DFT results

Formula & Method & r(Si–Br) of the reacting bond in the first reactant [Å] & Mayer bond order (MBO) of the reactive Si–Br bond in the first reactant & q(Si) (Hirshfeld, reactant 1) [e] \\
\hline
the gas-phase abstraction SiBr4 + SiH3 → SiBr3 + SiH3Br & ωB97X-D3(BJ) & 2.18 & 1.26 & 0.25 \\